Computed values

HSE06@PBE run on GeSi2N4 [Pm], at 20 GPa finished: calculated electronic band gap = 5.71 eV
revTPSS run on TaWRu3Co3 [P4mm], +1.5% biaxial strain in the (001) plane, other dimensions held finished: calculated electronic band gap = 0.00 eV